First-principles data

monoclinic Sc3AsTe2 (space group C2/m) by DFT-r2SCAN => heat of formation -1.44 eV/atom
rhombohedral Y2CuSi (space group R3m) by r2SCAN+rVV10 => heat of formation -0.49 eV/atom
RbKCu2Te2 (space group Cm), interstitial H by the study of a defect (r2SCAN, against HSE06's band edges, with one trapped carrier's self-interaction removed) => defect formation energy E_f (EF at midgap, most favorable chemical potentials) 0.93 eV
CuInTiS4 (space group Imma) by DFT-HSE06 => theoretical band-gap energy 0.58 eV
BeTa12Mo11O48 (space group Fmm2) by r2SCAN+U => volume 11.8 Å3/atom
tetragonal Ce15Cu2O32 (space group I4/mmm) by r2SCAN+U => rigidity modulus 73 GPa, E 194 GPa
tetragonal K2VO(P2O7) (space group P4bm) by r2SCAN+U => bulk elastic modulus 56 GPa
La12TiPd12Sn11 (space group Amm2) by DFT-r2SCAN => mass density 8.25 g cm⁻³, signed distance to the hull of all other phases (positive above) 25 meV per atom, cohesion energy 4.74 eV/atom, electronic DOS g(EF) 0.32 per eV per atom
tetragonal RbGaAl2As2Te2 (space group I-4m2), (001) face by HSE06, as a correction to r2SCAN+rVV10 => HSE06 depth of the valence band maximum below the vacuum level 1.54 eV, EA (HSE06, most stable surface) -0.22 eV
BaSe3 (space group P-421m) by DFT-r2SCAN => bulk elastic modulus 33 GPa
orthorhombic Y7AlW8O32 (space group Fmmm) by r2SCAN+U => volume 12.7 Å3/atom
orthorhombic TlIn3O3(OH)5F (space group Pmn21) by HSE06+D3 => volume 10.2 Å3/atom
Cu3AuI4 (space group P-43m) by r2SCAN+rVV10 => volume 28.2 Å3/atom
trigonal MoB2S4 (space group P3m1) by r2SCAN+rVV10 => bulk elastic modulus 58 GPa
trigonal SrTe2O7 (space group P31) by DFT-r2SCAN => net magnetic moment μ 0.00 μB per atom
PbGe7O16 (space group P1) by DFT-r2SCAN => mass density 4.38 g cm⁻³, signed distance to the hull of all other phases (positive above) 119 meV per atom, cohesion energy 4.74 eV/atom
monoclinic Li2HgGaAlS5 (space group C2) by DFT-r2SCAN => mass density 3.72 g cm⁻³, cohesion energy 3.57 eV/atom
tetragonal FeCo5Ga4 (space group P4/mmm) by DFT-r2SCAN => γ (most stable face and termination) 1.55 J/m², Φ (lowest-energy face, lowest-energy termination) 4.82 eV
NbOsSi2 (space group Pbam) by DFT-r2SCAN => rigidity modulus 112 GPa, E 290 GPa
tetragonal Cu2ZnSiS4 (space group P-421m) by DFT-r2SCAN => bulk elastic modulus 86 GPa
orthorhombic Ti6TaPd9 (space group Fmmm), C_i defect by DFT-r2SCAN => Eb of one added C atom 2.36 eV, volume change on inserting one C atom 4.4 Å^3, M_tot(host cell + one C atom) − M_tot(host cell) 0.00 Bohr magnetons
Hf4AlSb2N2 (space group P63/mmc), no spin by r2SCAN+rVV10 => volume 18.0 Å3/atom
monoclinic RbCuS4 (space group C2/c) by DFT-r2SCAN => mass density 3.04 g cm⁻³, signed distance to the hull of all other phases (positive above) 15 meV per atom, cohesion energy 3.23 eV/atom
monoclinic AlF3 (space group P21/m) by DFT-r2SCAN => mass density 2.70 g cm⁻³, signed distance to the hull of all other phases (positive above) 21 meV per atom, cohesion energy 5.41 eV/atom; vs experimental value: AlF3 (R-3c): density 3.07 g/cm³ (288 to 298 K), cohesive energy 2067.5 kJ/mol, or 5.3571 eV per atom (298 K, enthalpy of atomisation at 298.15 K)